{"formula": "TiF3-NHTi(OH)3 + H2O reaction (aq, Ti–N cleavage, cluster model of oxidized Ti nitride surface)", "case": "hydrolysis in pure water, 3 additional explicit water molecules", "xc": "LC-ωPBE-D3(BJ)/SMD//B3LYP-D4", "remark": "this method missed its lab check; includes the metal's uptake of water; the metal may hold too few waters; forms with a further bridge, which can be much lower, were left out", "Gibbs free energy of the reactant complex relative to the separated reactants at 25 °C [kJ mol⁻¹]": -80.0, "Gibbs free energy of activation for Ti–N bond cleavage at 25 °C relative to the separated reactants [kJ mol⁻¹]": -47.1, "ΔG_PC relative to isolated reactants (T = 25 °C) [kJ mol⁻¹]": -142.3}
{"formula": "reaction Si(SiH3)(OH)2-SiH3 + HF2⁻ (Si-Si cleavage, aqueous, Si cluster model)", "case": "1 extra explicit H2O, 1 M etchant, associative mechanism", "xc": "r²SCAN-D4/SMD//B3LYP-D4", "remark": "this method missed its lab check; with so few waters the separated reactants lie too high, so the etchant seems too reactive", "Gibbs free energy of the reactant complex relative to the separated reactants at 25 °C [kJ mol⁻¹]": -1.7, "ΔG for forming the first intermediate, an adduct, from the separate reactants at 25 °C [kJ mol⁻¹]": 19.8, "ΔG‡ of TS2 (Si–Si scission, 25 °C) measured from the separated reactants [kJ mol⁻¹]": 53.1, "Gibbs free energy change at 25 °C from the separated reactants to the second intermediate, with the bond broken and a new group bonded to the central atom [kJ mol⁻¹]": 22.4, "G(TS3, 2 H transfers) − ΣG(isolated reactants) at 25 °C [kJ mol⁻¹]": 21.7, "ΔG_PC relative to isolated reactants (T = 25 °C) [kJ mol⁻¹]": -105.7}
{"formula": "cleavage of the Sn–O bond by H2O2 (O–O bond retained) in water for the Sn(OH)-OSnOH cluster model of SnO", "case": "explicit solvation by 3 further H2O, 1 mol dm⁻³ etchant, mechanism in which the metal first coordinates the new ligand", "xc": "PBE0-D3(BJ)/SMD//B3LYP-D4", "remark": "this method missed its lab check; includes the metal's uptake of water; the metal may hold too few waters; forms with a further bridge, which can be much lower, were left out", "Gibbs free energy of the reactant complex relative to the separated reactants at 25 °C [kJ mol⁻¹]": -80.2, "Gibbs energy of the first transition state relative to the separated reactants (Sn-O forms, Sn-O breaks and H transfer, 25 °C) [kJ/mol]": -57.2, "relative Gibbs energy of intermediate 1 (bond intact, new group other than H2O on the metal center, 25 °C, separated reactants = 0) [kJ mol⁻¹]": -79.3, "ΔG(IM2) relative to isolated reactants (bond unbroken, new metal-bound group other than H₂O, T = 25 °C) [kJ mol⁻¹]": -69.1, "G(TS3, Sn-O breaking + H transfer) − G(separated reactants) at 25 °C [kJ mol⁻¹]": -43.2, "ΔG_PC relative to isolated reactants (T = 25 °C) [kJ mol⁻¹]": -72.6}
{"formula": "HF2⁻-driven scission of the Hf–O bond of Hf(OH)3–OY(OH)2(H2O), a cluster model of doped or mixed HfO2, in aqueous solution", "case": "explicit solvation by 3 further H2O, 1 mol dm⁻³ etchant, mechanism in which the metal first coordinates the new ligand", "xc": "PBE0-D3(BJ)/SMD//B3LYP-D4", "remark": "this method missed its lab check; includes the metal's uptake of water; the metal may hold too few waters; forms with a further bridge, which can be much lower, were left out", "Gibbs free energy of the reactant complex relative to the separated reactants at 25 °C [kJ mol⁻¹]": -91.1, "relative free energy of TS2 at 25 °C (Hf-F bond formation, separated reactants taken as zero) [kJ mol⁻¹]": -74.5, "ΔG(IM2) relative to isolated reactants (bond unbroken, new metal-bound group other than H₂O, T = 25 °C) [kJ mol⁻¹]": -150.6}
{"formula": "the aqueous oxidation of the Si-Ge bond of SiH(GeH3)(OH)-GeH3 (a cluster model of SiGe) by ClO⁻", "case": "3 further explicit waters, etchant at 1 mol/L, one-step oxidation", "xc": "ωB97M-V/SMD//B3LYP-D4", "remark": "this method missed its lab check", "Gibbs free energy of the reactant complex relative to the separated reactants at 25 °C [kJ mol⁻¹]": 18.4, "Gibbs energy of the transition state relative to the separated reactants (Si-O forms, Ge-O forms, Si-Ge breaks and O-Cl breaks, 25 °C) [kJ/mol]": 39.4, "ΔG_PC relative to isolated reactants (T = 25 °C) [kJ mol⁻¹]": -419.7}
{"formula": "Ge(OH)3-GeH3 as a germanium cluster model, Ge-Ge bond oxidized by H2O2(aq) with NH3(aq)", "case": "1 mol dm⁻³ preassociated etchant, 3 further water molecules treated explicitly, oxidation in more than one elementary step", "xc": "ωB97M-V/C-PCM//B3LYP-D4", "remark": "this method missed its lab check", "Gibbs free energy of the reactant complex relative to the separated reactants at 25 °C [kJ mol⁻¹]": 18.4, "Gibbs free energy of the first transition state (Ge-O bond formation and H transfer) relative to the separated reactants at 25 °C [kJ mol⁻¹]": 37.3, "G(adduct intermediate) − G(separated reactants) at 25 °C [kJ mol⁻¹]": 30.2, "ΔG_PC relative to isolated reactants (T = 25 °C) [kJ mol⁻¹]": -328.5}
{"formula": "the aqueous cleavage of the Si-Ge bond of Si(OH)3-Ge(SiH3)3 (a cluster model of SiGe) by HF", "case": "3 further explicit waters, etchant at 1 mol/L, associative path", "xc": "ωB97M-V/C-PCM//B3LYP-D4", "remark": "this method missed its lab check", "Gibbs free energy of the reactant complex relative to the separated reactants at 25 °C [kJ mol⁻¹]": 25.7, "Gibbs free energy of the first transition state (Si-F bond formation) relative to the separated reactants at 25 °C [kJ mol⁻¹]": 65.5, "ΔG for forming the first intermediate, an adduct, from the separate reactants at 25 °C [kJ mol⁻¹]": 43.1, "Gibbs energy at 25 °C of the second transition state, where the silicon–germanium bond breaks, referenced to infinitely separated reactants [kJ mol⁻¹]": 53.4, "Gibbs free energy change at 25 °C from the separated reactants to the second intermediate, with the bond broken and a new group bonded to the central atom [kJ mol⁻¹]": 29.7, "Gibbs energy ΔG of transition state 3 (hydrogen transfer step) with respect to infinitely separated reactants at 25 °C [kJ mol⁻¹]": 26.2}
{"formula": "SiF3-SiH3 silicon model cluster with its Si-Si bond oxidized by CH3C(O)OOH + HF in aqueous solution", "case": "1 mol dm⁻³ preassociated etchant, 3 further water molecules treated explicitly, oxidation in more than one elementary step", "xc": "ωB97M-V/SMD//B3LYP-D4", "remark": "this method missed its lab check", "Gibbs free energy of the reactant complex relative to the separated reactants at 25 °C [kJ mol⁻¹]": 22.8, "Gibbs free energy of the first transition state (Si-O bond formation and 3 H transfers) relative to the separated reactants at 25 °C [kJ mol⁻¹]": 33.4, "G(adduct intermediate) − G(separated reactants) at 25 °C [kJ mol⁻¹]": 24.9, "Gibbs free energy of TS2 (Si–O bond formation, Si–Si and O–O bond cleavage) relative to the separated reactants at 25 °C [kJ mol⁻¹]": 50.8, "ΔG_PC relative to isolated reactants (T = 25 °C) [kJ mol⁻¹]": -548.1}
{"formula": "the aqueous cleavage of the Si-Ge bond of SiH2-Ge on an edge of a ten-atom cage cut from silicon and capped with H, as on a (100) face, with Si elsewhere (a cluster model of SiGe) by HF2⁻", "case": "3 further explicit waters, etchant at 1 mol/L, associative path", "xc": "PBE0-D3(BJ)/SMD//B3LYP-D4", "remark": "this method missed its lab check", "Gibbs free energy of the reactant complex relative to the separated reactants at 25 °C [kJ mol⁻¹]": 27.4, "Gibbs free energy of the first transition state (Si-F bond formation) relative to the separated reactants at 25 °C [kJ mol⁻¹]": 63.2, "ΔG for forming the first intermediate, an adduct, from the separate reactants at 25 °C [kJ mol⁻¹]": 51.3, "Gibbs free energy change at 25 °C from the separated reactants to the second intermediate, with the bond broken and a new group bonded to the central atom [kJ mol⁻¹]": 65.3, "Gibbs energy ΔG of transition state 3 (hydrogen transfer step) with respect to infinitely separated reactants at 25 °C [kJ mol⁻¹]": 69.9, "ΔG_PC relative to isolated reactants (T = 25 °C) [kJ mol⁻¹]": -3.9}
{"formula": "aqueous cleavage of the Ge-O bond of GeH(GeH3)2-OH (a cluster model of germanium) by water", "case": "in neat water with 3 additional explicit waters, associative route", "xc": "ωB97M-V/C-PCM//B3LYP-D4", "remark": "this method missed its lab check", "Gibbs free energy of the reactant complex relative to the separated reactants at 25 °C [kJ mol⁻¹]": 22.8, "G(adduct intermediate) − G(separated reactants) at 25 °C [kJ mol⁻¹]": 108.8, "ΔG_PC relative to isolated reactants (T = 25 °C) [kJ mol⁻¹]": 20.5}
{"formula": "the aqueous cleavage of the Sc-O bond of ScCl2(H2O)-OSc(OH)2(H2O) (a cluster model of Sc2O3) by HF with H3O⁺", "case": "3 further explicit waters, etchant at 1 mol/L, its parts already together, a path on which the metal first binds the new group", "xc": "LC-ωPBE-D3(BJ)/SMD//B3LYP-D4", "remark": "this method missed its lab check; includes the metal's uptake of water; the metal may hold too few waters; forms with a further bridge, which can be much lower, were left out", "Gibbs free energy of the reactant complex relative to the separated reactants at 25 °C [kJ mol⁻¹]": -171.6, "Gibbs free energy of the first transition state (Sc-F bond formation) relative to the separated reactants at 25 °C [kJ mol⁻¹]": -138.2, "Gibbs energy with respect to the infinitely separated reactants of the intermediate with the bond intact and a new group other than water coordinated to the metal at 25 °C [kJ mol⁻¹]": -190.8, "Gibbs energy at 25 °C of the second transition state, where the scandium–oxygen bond breaks, referenced to infinitely separated reactants [kJ mol⁻¹]": -146.0, "ΔG_PC relative to isolated reactants (T = 25 °C) [kJ mol⁻¹]": -182.8}
{"formula": "aqueous reaction in which water splits the Si-O bond of the Zr-silicate cluster SiF3-OZr(OH)3", "case": "in neat water with 3 additional explicit waters, associative route", "xc": "LC-ωPBE-D3(BJ)/SMD//B3LYP-D4", "remark": "this method missed its lab check; includes the metal's uptake of water; the metal may hold too few waters; forms with a further bridge, which can be much lower, were left out", "Gibbs free energy of the reactant complex relative to the separated reactants at 25 °C [kJ mol⁻¹]": -37.9, "Gibbs free energy of the first transition state (Si-O bond formation and H transfer) relative to the separated reactants at 25 °C [kJ mol⁻¹]": -18.3, "ΔG for forming the first intermediate, an adduct, from the separate reactants at 25 °C [kJ mol⁻¹]": -48.8, "ΔG‡ of TS2 (2 H transfers) measured from the separated reactants at 25 °C [kJ mol⁻¹]": -3.3, "Gibbs free energy change from the separated reactants to the second intermediate, an adduct, at 25 °C [kJ mol⁻¹]": -33.5, "Gibbs energy ΔG of transition state 3 (silicon–oxygen bond formation) at 25 °C with respect to the reactants at infinite separation [kJ mol⁻¹]": -7.8}